1. Cd2SeTe (P3m1): GGA-PBE cell volume per atom 33.4 Å3/atom